Computed values

HSE run on GaNbO4 (P1, triclinic), P1 order with 65% unlike pairs finished: theoretical energy band gap = 4.06 eV
HSE run on ordered Hg0.75Zn0.25Te (Pc, monoclinic) finished: theoretical energy band gap = 0.37 eV